hydroxylated monoclinic ZrO2(-111) with 4.5 bridging OH/nm², reaction (O)2Zr(NEtMe)2* + H2O → (O)2Zr(NEtMe)(OH)* + HNEtMe (co-reactant's ligand exchange; following O-H* + Zr(NEtMe)4 → O-Zr(NEtMe)3* + HNEtMe and then O-H* + O-Zr(NEtMe)3* → (O)2Zr(NEtMe)2* + HNEtMe; the grafted Zr is bonded to four O of the surface), surface cell area 1.33 nm² / r²SCAN+rVV10 (remark: the reference surface relaxed to a lower form) / product-state bond length of the newly formed Zr–O bond 2.22 angstrom / product-state bond length of the newly formed H–O bond 0.96 angstrom
hydroxylated (101) face of α-cristobalite (SiO2) bearing 4.9 Q³ silanols per nm², etch step (*O)2ZrF2 + H2O(g) → (*O)ZrF2(OH)···*OH (H2O adding across the Zr-O back bond; once the site has reacted with 1 HF; Zr in place of the reacting Si atom; the site also has a dative bond to *OH), 1.63 nm² supercell / r²SCAN+rVV10 / r(Zr–O) (newly formed bond, product) 2.00 angstrom / r(O–H) (newly formed bond, product) 1.00 angstrom